Computed values

## BiHoRb$_2$Se$_4$ (No. 10)
r²SCAN+rVV10 results
electron effective mass along the b axis: 0.20 m_e
m$_e$* (8° from [100]): 0.42 m_e
effective mass of electrons at an angle of 8° to the normal of the ab plane: 1.5 m_e

## BeCl$_5$Tl$_3$ (No. 140)
r²SCAN+rVV10 results
V$_{zz}$(Be): -0.014 ×10²¹ V/m²
asymmetry parameter of the electric field gradient at Be: 0.00
Be quadrupolar coupling constant C$_Q$ (absolute value): 0.018 MHz
position of the highest-frequency peak in the beryllium NQR spectrum: 0.009 MHz